DFT results

crystal; space group; system; theory; result
MgSn2HgTe4; P2/m; neutral Sn vacancy (site 2 of 2), 32-atom cell, from the pure elements; r²SCAN; formation energy 0.2 eV
ScTlGeCl6; P312; (11-20) surface, 13.4 Å film; HSE06; ionization potential 7.4 eV